{"formula": "c-silicon", "case": "antimony on a lattice site paired with an interstitial carbon atom, charge +2, spin 1/2, about Cs symmetry, nucleus: Si with 1 C at 1.85 Å and 3 Si at 2.34 to 2.43 Å, 1.85 Å from the atom with the most spin", "xc": "hybrid DFT (HSE06)", "remark": "the isotropic part lacks core polarization", "²⁹Si principal hyperfine coupling constant (smallest in magnitude) [MHz]": 29.4, "²⁹Si A-tensor principal component of second-largest magnitude [MHz]": 31.6, "largest-magnitude principal component of A(²⁹Si) [MHz]": 32.9}
{"formula": "4H-silicon carbide", "sg": "P63mc, no. 186", "case": "boron dopant on a carbon site paired with a boron dopant on a carbon site, 4H polytype, charge -1, spin 1/2, on the quasi-cubic site of C and the quasi-cubic site of C, about Cs symmetry, nucleus: Si with 4 C at 1.88 to 1.89 Å, 4.78 Å from the atom with the most spin, mean of 2 alike", "xc": "hybrid DFT (HSE06)", "remark": "the isotropic part lacks core polarization", "²⁹Si principal hyperfine coupling constant (smallest in magnitude) [MHz]": -3.68, "²⁹Si A-tensor principal component of second-largest magnitude [MHz]": -4.03, "largest-magnitude principal component of A(²⁹Si) [MHz]": -8.58}
{"formula": "quartz (silica)", "sg": "P3221, no. 154", "case": "iridium dopant on a silicon site, charge +2, spin 1/2, about C2 symmetry, nucleus: Si with 4 O at 1.58 to 1.74 Å, 3.2 Å from the atom with the most spin, mean of 2 alike", "xc": "hybrid DFT (HSE06)", "remark": "the isotropic part lacks core polarization", "²⁹Si principal hyperfine coupling constant (smallest in magnitude) [MHz]": -1.92, "²⁹Si A-tensor principal component of second-largest magnitude [MHz]": -2.11, "largest-magnitude principal component of A(²⁹Si) [MHz]": -4.80}
{"formula": "β-silicon nitride", "case": "germanium dopant on a nitrogen site, charge -2, spin 1/2, on the N site with 3 Si at a mean 1.74 Å, about Cs symmetry, nucleus: Si with 4 N at 1.67 to 1.74 Å, 3.05 Å from the atom with the most spin, mean of 2 alike", "xc": "hybrid DFT (HSE06)", "remark": "this charge is never the stable one; the isotropic part lacks core polarization", "²⁹Si principal hyperfine coupling constant (smallest in magnitude) [MHz]": -105, "²⁹Si A-tensor principal component of second-largest magnitude [MHz]": -105, "largest-magnitude principal component of A(²⁹Si) [MHz]": -123}